Calculated properties

* α-cristobalite SiO2(101) surface with 4.9 single silanol groups per nm², band of the bend of OH bonded to Si (mixed with the Si-O stretch of OH bonded to Si; motion of the slab's own bonds; the 3rd highest in wavenumber of 3 such; 2 modes per cell) at the reacting site before the step Hf-O-H* + ZrCl4 → Hf-O-ZrCl3* + HCl (earlier: HfCl4 binds at O-H and loses Cl as HCl, then H2O replaces the grafted group's Cl with OH, releasing HCl (three times)), 1.6 nm² cell: r²SCAN+rVV10 (remark: such values missed their lab check in r2SCAN+rVV10) intensity-weighted band centre (harmonic) 886 cm^-1